DFT results

We ran HSE06 on MgCsSbBr6 (space group P312) and found that its calculated band gap is 3.82 eV.
We ran r²SCAN on ZrNi6Al (space group P4/mmm) (remark: without LO-TO splitting) and found that its ω_max(Γ) is 339 cm-1.
When K5H4I (space group Immm) is calculated with r2SCANh, the calculated band gap is 4.50 eV.
When the zinc sulfide ZnS (space group P3m1) is calculated with HISS, the calculated lowest direct band-gap energy E_dir is 3.962 eV. When ZnS (sphalerite, F-43m) is measured, the band gap is 3.6 eV.
We ran r²SCAN on Sr (space group Im-3m) and found that its calculated density is 2.619 g/cm3, its mean nearest-neighbor separation is 4.163 Å, its unit-cell parameter a is 4.807 Å and its shortest interatomic distance involving Sr is 4.163 Å. As measured, it has a density of 2.52 g/cm³ (γ, bcc, high-temperature phase, actual measurement temperature unclear) and a = 4.84 Å (γ, bcc, above 605 C).
We ran PBEsol+SOC on Pb2Fe2OS2F2 (space group I4/mmm) and found that its calculated band gap is 0.00 eV.
We ran MACE-MPA-0 (machine-learned potential) on the titanium zirconium tungsten silicide TiZrW2Si2 (space group I4mm) (remark: without LO-TO splitting) and found that its ω_max(Γ) is 357 cm-1.
We ran HSE06 on the Sc-Pt-Zn compound ScPt2Zn (space group I4/mmm) (-1.5% uniaxial strain along [100]) (remark: without LO-TO splitting) and found that its ω_max(Γ) is 276 cm-1.